Calculations on orthorhombic In4IrCa in No. 51 with DFT (r2SCAN) yield an ω_p of 3.54 eV, a square root of the mean-square Fermi velocity of 7.36 ×10⁵ m/s, a resistivity–mean free path product (ρλ) of 30.3 ×10⁻¹⁶ Ω m², a ħω_p,min of 2.97 eV, a ħω_p (max) of 4.30 eV and a resistivity scaling figure of merit ρλ for the best axis of 20.8 ×10⁻¹⁶ Ω m².
With DFT (r2SCAN), we obtain for tetragonal Ga4MgCa5 in No. 123 an ω_p of 5.26 eV, a square root of the mean-square Fermi velocity of 7.50 ×10⁵ m/s, a resistivity–mean free path product (ρλ) of 14.1 ×10⁻¹⁶ Ω m², a ħω_p,min of 4.63 eV, a ħω_p (max) of 5.55 eV and a resistivity scaling figure of merit ρλ for the best axis of 13.0 ×10⁻¹⁶ Ω m².
With DFT (r2SCAN), we obtain for YSc2O4 in Cmcm an ω_p of 2.86 eV, a square root of the mean-square Fermi velocity of 5.08 ×10⁵ m/s, a resistivity–mean free path product (ρλ) of 31.6 ×10⁻¹⁶ Ω m², a ħω_p,min of 1.43 eV, a ħω_p (max) of 4.32 eV and a resistivity scaling figure of merit ρλ for the best axis of 14.6 ×10⁻¹⁶ Ω m².
With DFT (r2SCAN), we obtain for Mg2Pt2In in P4/mbm an ω_p of 5.65 eV, a square root of the mean-square Fermi velocity of 9.59 ×10⁵ m/s, a resistivity–mean free path product (ρλ) of 15.9 ×10⁻¹⁶ Ω m², a ħω_p,min of 4.41 eV, a ħω_p (max) of 6.18 eV and a resistivity scaling figure of merit ρλ for the best axis of 14.1 ×10⁻¹⁶ Ω m².